Simulation summary

Crystal & System & Theory & Remark & Longitudinal sound speed along c at open circuit [km/s] \\
\hline
sulfur-substituted ZnO in the wurtzite structure at an anion-site concentration of 8.33% & stress-free, Zn48O44S4 cell & DFT (LDA) & not checked against measurements & 6.54 \\
wurtzite ZnS with Cd on 41.7% of the cation sites & stress-free, one quasi-random Zn28Cd20S48 cell & DFT-PBEsol & not checked against measurements & 5.20 \\
wurtzite GaN with Ca on 25% of the cation sites and Nb on 12.5% of the cation sites & stress-free, one quasi-random Ga30Ca12Nb6N48 cell & DFT-HSE06 & not checked against measurements & 5.38 \\
wurtzite Zn0.67Mg0.33O with gallium substituted on 8.33% of cation sites and a compensating cation-vacancy concentration of 4.17% of cation sites & stress-free, one quasi-random Zn26Mg16Ga4O48 cell & DFT-PBEsol & not checked against measurements & 6.18 \\